Computed values

formula	symmetry	theory	hole mass (harmonic mean over directions) [m_e]
Cd2Zn4S3Se3	P3m1	mBJ	0.615